Computed values

AgAuZnCl4 (space group I-4); DFT-PBEsol (remark: doubtful: the cell and its end members may not have kept one structure); energy of mixing from Ag2ZnCl4 and Au2ZnCl4 in the I-4 structure -1.339 meV/atom